Computed values

| Compound | Space group | System | Theory | Remark | Result | expt. |
|---|---|---|---|---|---|---|
| Si (silicon) | - | Zn_Si-Feᵢ, net spin 4 μB at charge 0 and 3 μB at charge -1 | r2SCAN | this method missed its lab check | ε(0/1−) − E_v 0.49 eV; E_c − ε(0/1−) 0.28 eV | - |
| alpha-alumina | - | Rh_Al | DD-RSH-CAM | less sure for a partly filled d or f shell; a charge may not be stable; the carriers may be the host's own; the host's gap may be too wide | ε(4+/3+) − E_v 0.49 eV; E_c − ε(4+/3+) 9.49 eV; ε(3+/2+) − E_v 0.70 eV; E_c − ε(3+/2+) 9.28 eV | - |
| Al₇InN₈ | Cm | Oᵢ, an ordered alloy | DD-RSH-CAM | a lower state may be missing; a charge may not be stable; this method missed its lab check | ε(2+/1+) − E_v 0.19 eV; E_c − ε(2+/1+) 5.03 eV | - |
| Al₇BN₈ | Cm | W_Al, an ordered alloy, on the 4b site with 4 N neighbours at a mean 1.90 Å | HSE06 | spin-orbit coupling matters here, and is left out; less sure for a partly filled d or f shell; the host's gap may be too narrow | ε(3+/2+) − E_v 2.12 eV; E_c − ε(3+/2+) 2.93 eV; ε(2+/1+) − E_v 2.64 eV; E_c − ε(2+/1+) 2.41 eV; ε(1+/0) − E_v 3.43 eV; E_c − ε(1+/0) 1.62 eV | - |
| AlSb | F-43m | interstitial Cl | r2SCAN+rVV10 with HSE06 band edges | a lower state may be missing; not converged with the cell's size; spin-orbit coupling matters here, and is left out | ε(1+/1−) − E_v 0.59 eV; E_c − ε(1+/1−) 1.17 eV | - |
| 3R-MoS2 | R3m | Fe on Mo's site | r2SCAN+rVV10 with HSE06 band edges | less sure for a partly filled d or f shell; a charge may not be stable; this method missed its lab check | ε(1−/2−) − E_v 1.15 eV; E_c − ε(1−/2−) 0.28 eV | - |
| Ge (germanium) | - | O_Ge, net spin 0 μB at charge 0 and 1 μB at charge -1 | HSE06 | it has rearranged away from the named sites | ε(0/1−) − E_v 0.33 eV; E_c − ε(0/1−) 0.46 eV | Ge (Fd-3m): defect level above the valence band 0.3 eV (for O, acceptor (0/-), substitutional) |
| tetragonal rutile tin dioxide | - | Cu_Sn | HSE06 | less sure for a partly filled d or f shell; the host's gap may be too narrow; this method missed its lab check | ε(1+/0) − E_v 0.23 eV; E_c − ε(1+/0) 2.63 eV; ε(0/1−) − E_v 0.75 eV; E_c − ε(0/1−) 2.11 eV; ε(1−/2−) − E_v 2.38 eV; E_c − ε(1−/2−) 0.48 eV | - |
| C | Fd-3m | Cl on C's site | r2SCAN with HSE06 band edges | a charge may not be stable; the host's gap may be too narrow | ε(1−/2−) − E_v 5.25 eV; E_c − ε(1−/2−) 0.05 eV | - |
| m-zirconia | - | Os_Zr, net spin 1 μB at charge -1 and 0 μB at charge -2 | DD-r2SCAN | - | ε(1−/2−) − E_v 4.90 eV; E_c − ε(1−/2−) 1.11 eV | - |
| GaN (gallium nitride) | - | Ge_Ga-Vac_Ga, in its lowest form at each charge | DD-r2SCAN | not checked against measurements | ε(1−/2−) − E_v 2.20 eV; pressure coefficient of the (-1/-2) charge transition level with respect to the valence band edge 5 meV/GPa; pressure coefficient of the (-1/-2) transition level relative to the conduction band, as depth below the CBM 33 meV/GPa | - |
| β-Si3N4 | P63/m | P on Si's site next to interstitial O, in its lowest form at each charge | r2SCAN | not checked against measurements | ε(0/1−) − E_v 1.06 eV; pressure coefficient of the (0/-1) charge transition level with respect to the valence band edge 0 meV/GPa; pressure coefficient of the (0/-1) transition level relative to the conduction band, as depth below the CBM 14 meV/GPa | - |
| InGaZnO₄ (IGZO) | P2/m | Li_Zn-Vac_O, with its cations ordered, in its lowest form at each charge | HSE06 | not checked against measurements | ε(1+/1−) − E_v 2.89 eV; pressure coefficient of the (+1/-1) charge transition level with respect to the valence band edge -9 meV/GPa; pressure coefficient of the (+1/-1) transition level relative to the conduction band, as depth below the CBM 32 meV/GPa | - |
| vacancy of Se beside a vacancy of Se across the layer in free-standing monolayer GeSe (puckered) | - | - | r2SCAN+rVV10 | the same atoms are lower as another defect; an unsure charge correction; such values missed their lab check | ε(1−/2−) − E_v 1.82 eV; E_c − ε(1−/2−) -0.21 eV; vacuum-referenced (-1/-2) charge transition level -3.17 eV | - |
| Al₇N₈Sc | Cm | C_Al, an ordered alloy, on the 2a site with 4 N neighbours at a mean 1.91 Å | DD-RSH-CAM | this method missed its lab check | ε(1+/1−) − E_v 3.88 eV; E_c − ε(1+/1−) 2.13 eV | - |
| monoclinic hafnium oxide | - | Taᵢ, net spin 0 μB at charge +1 and 1 μB at charge 0 | HISS | this method missed its lab check | ε(1+/0) − E_v 5.34 eV; E_c − ε(1+/0) 1.24 eV | - |
| Au substituting for Mo in free-standing monolayer 2H-MoTe₂ | - | - | r2SCAN+rVV10 + spin-orbit coupling | such values missed their lab check | ε(2+/1+) − E_v -0.55 eV; E_c − ε(2+/1+) 1.59 eV; vacuum-referenced (+2/+1) charge transition level -5.50 eV; ε(1+/0) − E_v 0.01 eV; E_c − ε(1+/0) 1.03 eV; vacuum-referenced (+1/0) charge transition level -4.94 eV | - |
| In3AlAs4 | P-43m | Ge on Al's site, an ordered alloy | r2SCAN+rVV10 with HSE06 band edges + a hydrogenic model with r2SCAN's band mass | spin-orbit coupling matters here, and is left out; this method missed its lab check | ε(1+/0) − E_v 1.03 eV; E_c − ε(1+/0) 0.00 eV | - |
| intralayer interstitial Mo_i in free-standing Janus 2H MoSSe monolayer | - | - | rev-vdW-DF2 | the same atoms are lower as another defect; such values missed their lab check | ε(2+/1+) − E_v -0.74 eV; E_c − ε(2+/1+) 2.35 eV; vacuum-referenced (+2/+1) charge transition level -6.60 eV; ε(1+/0) − E_v 0.10 eV; E_c − ε(1+/0) 1.51 eV; vacuum-referenced (+1/0) charge transition level -5.76 eV | - |
| α-quartz SiO2 | P3221 | Os on Si's site, net spin 2 μB at charge +2 and 1 μB at charge +1 | r2SCAN | the spin is unsure; this method missed its lab check | ε(2+/1+) − E_v 0.28 eV; E_c − ε(2+/1+) 6.32 eV | - |
| 4H-silicon carbide | P6₃mc | Bᵢ, in its lowest form at each charge | DD-r2SCAN | not checked against measurements | ε(3+/2+) − E_v 1.06 eV; pressure coefficient of the (+3/+2) charge transition level with respect to the valence band edge 7 meV/GPa; pressure coefficient of the (+3/+2) transition level relative to the conduction band, as depth below the CBM -4 meV/GPa | - |
| Sn on Se's site in free-standing monolayer 1T-SnSe2 | - | - | dielectric-dependent range-separated hybrid r2SCAN | such values missed their lab check | ε(1+/0) − E_v 1.25 eV; E_c − ε(1+/0) 1.12 eV; vacuum-referenced (+1/0) charge transition level -5.80 eV; ε(0/1−) − E_v 2.17 eV; E_c − ε(0/1−) 0.19 eV; vacuum-referenced (0/-1) charge transition level -4.88 eV | - |
| GeSi3 | P-4m2 | Ir on Ge's site, an ordered alloy | DD-RSH-CAM | spin-orbit coupling matters here, and is left out; less sure for a partly filled d or f shell; this method missed its lab check | ε(1+/0) − E_v 0.45 eV; E_c − ε(1+/0) 0.45 eV; ε(0/1−) − E_v 0.74 eV; E_c − ε(0/1−) 0.15 eV | - |
| rutile germanium dioxide | P4₂/mnm | B_O | HSE06 | a charge may not be stable; the host's gap may be too narrow | ε(3+/2+) − E_v 2.87 eV; E_c − ε(3+/2+) 0.93 eV; ε(2+/1+) − E_v 2.88 eV; E_c − ε(2+/1+) 0.92 eV | - |